Computed values

crystal; space group; system; functional; remark; result
a-SiO2 on a-InGaZnO4 (model 2); -; "In atom (bonded to 5 O at 2.06 to 2.25 Å; 2.7 Å from the defect's centre; 0.3 Å into the amorphous InGaZnO4 from the interface) at an O vacancy with added H (charge +3; 0.4 Å into the amorphous InGaZnO4 from the interface) in a stack"; r²SCAN ΔSCF on HSE06 geometries; "atoms' shifts narrowly missed their lab check; one small model of the interface; includes a wider rearrangement of the stack; atoms move off their sites; the passivant doesn't stay bonded at the defect; a final state kept from drawing electrons into an empty level"; defect-induced shift in the In 3d binding energy of the same atom 1.38 eV
Y-on-Hf substitutional defect at a head-to-tail 90° domain wall parallel to (011) in polar o-phase (Pca21) Hf0.5Zr0.5O2; -; a twin that exchanges b and c, by the operation (a,c,b), cations ordered in planes that alternate along a, charge -1, defect at (0, 0, 0) of the non-polar parent's cell, one defect per 75 Å² of wall; r²SCAN+rVV10; "not checked against measurements; the periodic cell distorts the wall's potential step; a deeper place may be missing; uncorrected for its images' field, which can attract the wall"; defect–domain-wall binding energy (positive = attractive) 0.072 eV
isolated slab of 6 cation layers cleaved from bulk rutile TiO2 (P42/mnm) along the (100) plane; -; 2×2 supercell, 3 HF adsorbed on each surface per 54 Å² cell; r²SCAN+rVV10; not checked against measurements; "interlayer spacing between cation layers 1 and 2 (numbered from the surface, averaged over both faces) 2.296 Å; interlayer spacing between cation layers 2 and 3 (numbered from the surface, averaged over both faces) 2.313 Å; interlayer spacing between cation layers 3 and 4 (numbered from the surface, averaged over both faces) 2.293 Å"
In-Zn-O in the amorphous phase (In:Zn at. ratio 1:1); -; O atom (bonded to 2 In and 2 Zn at 2.01 to 2.18 Å), pristine, quenched model 3; LAK on r²SCAN geometries; "such values missed their lab check; a learned potential made the glass"; NQCC C_Q for ¹⁷O 2.61 MHz
glassy Al2SiO5; -; reaction Al-O + HF → Al-F + H-O of one molecule with one Al-O bond, at the top of the reaction barrier for one typical 1.75 Å bond, first shell of the attacked Al: 4 O, of the leaving O: 3 Al at 93° and 146° to the bond; r²SCAN+rVV10; "a learned potential made the glass; other bonds change too; a higher saddle may lie on the way"; "q_Bader(attacked Al) 2.51 e; AIM charge on the departing oxygen atom -1.58 e; Bader charge of the fluorine from the molecule -0.80 e; q_Bader(transferred H) 0.66 e"
gas-phase reaction HCl + SiH3OSiOSiH3 → SiHCl(OSiH3)2; -; "second reactant: a molecular model of a twofold Si, which is a silylene; surface modeled: silica"; ωB97M-V//ωB97X-D3(BJ); -; "κ_Eck at 100 °C for the highest-lying TS 2.3; κ_Eck at 200 °C for the highest-lying TS 1.7; κ_Eck at 300 °C for the highest-lying TS 1.4; κ_Eck at 400 °C for the highest-lying TS 1.3"
fluorinated wurtzite ZnO(10-10) with 11.9 F/nm²; -; reaction Zn* + 2 F* + SiI4(g) → Zn vacancy + ZnFI(g) + SiFI3(g) at a top Zn atom (originally bonded to 4 F and 1 O), 1.34 nm² supercell; r²SCAN+rVV10; "this method missed its lab check on which materials etch; the surface is metastable, as it has a lower form"; overall reaction energy per atom removed 1.25 eV
IGZO; P2/m; S_O defect, ordered cation arrangement, at the O site with 2 Ga and 2 Zn nearest neighbours, mean distance 2.03 Å, net magnetization 0 μB in charge state +2 and 1 μB in charge state +1, metastable structure in charge state +2; HSE06 hybrid DFT; "one charge is never the lowest (negative U); a lower electronic state was found; such values missed their lab check"; lattice relaxation energy in charge state +2, starting from the relaxed structure of charge state +1 1.75 eV
reactant complex of the gas-phase abstraction Ir(EtCp)(chd) + CH3 → Ir(cyclo[CH2CHCHCHCHCH])(EtCp) + CH4; -; "doublet; chd: 1,3-cyclohexadiene"; ωB97X-D3(BJ); -; "C–H distance (bond broken in the reaction) 1.10 Å; Mayer bond order of the C–H bond broken in the reaction 0.92; distance between the C and H atoms that become bonded in the reaction 2.96 Å; Mayer bond index of the C-H bond that the reaction creates 0.00"
amorphous In-Ga-Zn oxide (In:Ga:Zn = 4:2:3); -; "O atom (neighbours Ga at 1.89 Å (which has 4 O), Zn at 1.97 Å (4 O), In at 2.13 Å (5 O), In at 2.21 Å (5 O); 2.91 Å from the defect) at an O vacancy (charge +2; the missing O was bonded to 1 In, 1 Ga and 2 Zn; nearest metals Zn at 2.1 Å, In at 2.5 Å, Ga at 2.6 Å, Zn at 2.7 Å and Zn at 3.5 Å)"; HSE06 on r²SCAN geometries; "such values missed their lab check; a learned potential made the glass; includes a lasting rearrangement of the glass"; "NQCC C_Q for ¹⁷O 1.43 MHz; asymmetry ηQ of the quadrupole coupling tensor 0.47"
insertion channel of the gas-phase SiF2 + ZnCl2 reaction leading to Zn(SiClF2)Cl; -; -; PBE0-D3(BJ)//ωB97X-D3(BJ); -; molar reaction enthalpy ΔrH at T = 298 K -151.8 kJ mol⁻¹
adlayer of acac on Ru/Si-terminated CsCl-type RuSi(110); -; 1.7 nm² cell, acac: acetylacetonate; rev-vdW-DF2; -; "Φ at 4.1 adsorbates per nm² 3.76 eV; average net Bader charge on each adsorbate at 4.1 nm^-2 -1.09 e"
fluorinated α-Al2O3(0001), with 10.2 F per nm²; -; reaction AlBr* + F* + SiBr4(g) → AlBr2* + SiFBr3(g) at a top Al atom (originally bonded to 3 F and 3 O), in a rebuilt form of the surface, 1.37 nm² cell; r²SCAN+rVV10; "not checked against measurements; the starting site has a lower form; the surface has many rebuilt forms, and lower ones may exist"; ΔE_rxn for the ligand-uptake step -0.20 eV
the reactant complex of the gas-phase abstraction Pt(CH3)2(CO)2 + H → Pt(CH2)(CH3)(CO)2 + H2; -; doublet; ωB97X-D3(BJ); -; "C–H distance (bond broken in the reaction) 1.10 Å; Mayer bond order of the C–H bond broken in the reaction 0.96; H–H distance (bond formed in the reaction) 3.24 Å; bond order (Mayer) of the H-H bond created by the reaction 0.00"
an isolated pair of neutral Ru and In atoms; -; lowest electronic state found, spin-unrestricted; scalar-relativistic r²SCAN; -; expectation value of the total spin-squared operator S² at r = 2.4 Å 3.85
W(110) (clean surface); -; aniline adsorbed, surface cell area 1.13 nm²; r²SCAN+rVV10; -; E_ads of the molecule (negative = bound) -3.68 eV
reaction 4 RuCp2(g) + 26 Al(CH3)2Cl(g) → Ru4Al13(s) + 13 Al(CH3)Cl2(g) + 20 C2H2(g) + 39 CH3(g); -; -; r²SCAN+rVV10//rev-vdW-DF2; this method missed its lab check, putting depositions too far uphill; "electronic energy change of the reaction, ΔE 100.79 eV; reaction free energy at 200 °C with each gas at 1 bar 66.81 eV; reaction free energy at 300 °C with each gas at 1 bar 60.78 eV; reaction free energy at 400 °C with each gas at 1 bar 54.76 eV"
otherwise clean AlN(10-10) surface; -; reaction H* + H* → H2(g) (recombinative desorption) at two top atoms that surface each other across a trough (Al-H and N-H), 1.23 nm² supercell; ωB97M-V//r²SCAN+rVV10; not checked against measurements; "E_rxn to fully separated products 1.41 eV; energy change of reaction up to the adsorbed products 1.15 eV; product desorption energy 0.26 eV"
a-In–Ga–Zn–O with cation ratio In:Ga:Zn = 2:2:1; -; "In atom (bonded to 5 O; 3.32 Å from the defect) at interstitial H (charge +1; as a hydroxyl; nearest metals Zn at 2.3 Å, In at 2.5 Å, Zn at 2.6 Å, In at 2.6 Å and In at 2.8 Å)"; r2SCAN meta-GGA; "not checked against measurements; a learned potential made the glass; without the cell's charged background, about 0.2 eV higher per unit of positive charge; with the core hole its sign may differ"; "initial-state In 1s core-level shift (CLS) from the mean In binding energy in the defect-free film 0.14 eV; In 1s binding energy shift without final-state effects, relative to the same atom in the absence of the defect 0.04 eV"
In-Zn-O in the amorphous phase (In:Zn at. ratio 1:3); -; "O atom (bonded to 1 In and 3 Zn; 2.84 Å from the defect) at interstitial H (charge -1; as H on metal; nearest metals Zn at 1.6 Å, Zn at 1.8 Å, In at 2.2 Å, Zn at 2.6 Å and Zn at 3.4 Å)"; HSE06 on r²SCAN geometries; "such values missed their lab check; a learned potential made the glass; usually not the lowest form at this charge; includes a lasting rearrangement of the glass"; NQCC C_Q for ¹⁷O -3.93 MHz
Mg-doped polar orthorhombic Hf0.5Zr0.5O2 (Pca2₁) with Mg on 3.12% of cation sites and charge-compensating vacancies on 1.56% of O sites; -; (001) film, in-plane biaxial strain +2%, a single quasi-random Zr16Hf15MgO63 configuration; r²SCAN+rVV10; -; "effective coordination number of oxygen 3.3; average bond length of O 2.145 Å"
zinc sulfide; P63mc; (0001) I3 (T2) stacking fault, periodic images 50 Å apart; HSE06 on r²SCAN geometries; a shift away from the gap comes only from the repetition; "computed band-gap shrinkage 0.011 eV; valence band edge shift with respect to the perfect crystal -0.002 eV; conduction band minimum relative to that of the pristine bulk -0.012 eV"
SrHg2; P6/mmm; cell and coordinates from the r²SCAN meta-GGA; HSE06 + Boltzmann transport with a constant relaxation time; "the same calculation in r2SCAN missed its lab check on Hall coefficients for a constant mean free path; the lattice has imaginary phonons at 295 K in one or more functionals; a component's sign depends on the scattering that is assumed"; "initial slope dρ_H/dB of the ordinary Hall resistivity for B ∥ a at 295 K (negative if electron-like) 1.50 ×10⁻¹⁰ m³/C; initial slope dρ_H/dB of the ordinary Hall resistivity at 295 K for B ∥ c (negative if electron-like) 15.3 ×10⁻¹⁰ m³/C; 295 K ordinary Hall coeff. (low field, avg. over directions, − for electrons, + for holes) 6.11 ×10⁻¹⁰ m³/C"
nickel disilicide; Fm-3m; unsupported 1.86-nm-thick nanosheet with (111) faces, made, 18 atomic planes, both surfaces ending in Si 0.78 Å above the adjacent Ni plane as cut; PBEsol on rescaled r²SCAN geometries; -; N(EF) 0.336 states/(eV atom)